DFT results

When orthorhombic RhPt3In (space group Cmcm, no. 63) is calculated with PBEsol (remark: without LO-TO splitting), the highest zone-center phonon frequency is 204 cm⁻¹.